Calculated properties

crystal & symmetry & system & theory & remark & result \\
\hline
BAs:Si (F-43m, [Si] = 2.3×10²¹ cm⁻³, 6.25% of the As sublattice) & - & neutral dopants on a regular lattice, r2SCAN cell of the dopant-free crystal, SOC off & HSE06 on r2SCAN geometries & not checked against measurements & band velocity at E$_{F}$ normalised to the undoped value after correction for band folding by the dopant array 1; spectral weight of the unfolded band at the Fermi surface 90 %; silicon admixture in the band at the Fermi energy 5.8 %; host band weight on the substitution site before doping (at the Fermi surface) 3.4 % \\
4H-SiC & P6$_{3}$mc & substitutional scandium on the silicon site next to substitutional boron on the carbon site, 4H polytype, charge -1, spin 1/2, on the hexagonal site of C and the quasi-cubic site of Si, about Cs symmetry, nucleus: Si with 3 C at 1.88 to 1.89 Å and 1 B at 1.91 Å, 1.91 Å from the atom with the most spin & HSE06 & the isotropic part lacks core polarization & isotropic hyperfine constant a(²⁹Si) 30.0 MHz; b(²⁹Si) (A∥ = a + 2b) -2.40 MHz \\
alpha-TeO$_{2}$ & P4$_{1}$2$_{1}$2 & gold at an interstitial site & G0W0@r2SCAN + r2SCAN relaxation energies & a lower state may be missing; spin-orbit coupling matters here, and is left out; less sure for a partly filled d or f shell; the carriers may be the host's own; a charge may not be stable; the host's gap may be too narrow; not converged with the cell's size; not checked against measurements & E(+2/+1) - E$_{VBM}$ 1.02 eV \\
the gas-phase abstraction Ni(tmeda)Cl2 + NH2 → Ni(CH3N(CH3)CH2CHN(CH3)CH3)Cl2 + NH3 & - & tmeda: tetramethylethylenediamine & transition-state theory with Eckart tunneling on ωB97M-V//ωB97X-D3(BJ) & not checked against measurements; spin-contaminated & base-10 logarithm of the high-pressure-limit probability of reaction per collision at 100 °C -19.6; base-10 logarithm of the high-pressure-limit probability of reaction per collision at 200 °C -16.6; base-10 logarithm of the high-pressure-limit probability of reaction per collision at 300 °C -14.5; base-10 logarithm of the high-pressure-limit probability of reaction per collision at 400 °C -13.1 \\
gaseous Pt(CO)3(CNMe) & - & name: tricarbonyl(methyl isocyanide)platinum & ωB97M-V without VV10//ωB97X-D3(BJ) & - & μ 5.99 D \\
gas-phase abstraction WH2Cp2 + Br → WHCp2 + HBr & - & - & PBE0-D3(BJ)//ωB97X-D3(BJ) & the same calculation in ωB97M-V missed its lab check on transition metals' reaction enthalpies; strong spin-orbit coupling is left out & heat of reaction ΔH at 298 K -61.4 kJ/mol \\
amorphous Ga-Zn-O with Ga:Zn = 5:1 & - & 11 O atoms (those within 4 Å of the defect) at interstitial H (charge -1; as H on metal; nearest metals Ga at 1.5 Å, Zn at 2.1 Å, Ga at 2.5 Å, Ga at 2.8 Å and Ga at 2.9 Å) & r2SCAN & not checked against measurements; a learned potential made the glass; usually not the lowest form at this charge; without the cell's charged background, about 0.2 eV higher per unit of positive charge & average O 1s XPS binding-energy shift (initial-state approximation, referenced to the same atoms without the defect) 0.10 eV \\
hydroxyl-terminated α-Al$_{2}$O$_{3}$(0001) at a bridging OH coverage of 15.3 nm⁻² & - & C atom (in a molecule with no bond to the surface; bonded to 2 H and 2 C) of intact adsorbed EtCOOH, surface coverage 0.73 nm⁻² & r2SCAN on r2SCAN+rVV10 geometries & - & net Bader charge of the carbon atom in the ground state 0.03 e; final-state Bader charge of C, including the core-hole charge -1.07 e; number of electrons gained by the adsorbate on core-hole formation from Bader analysis, which overestimates the charge transfer 0.07 \\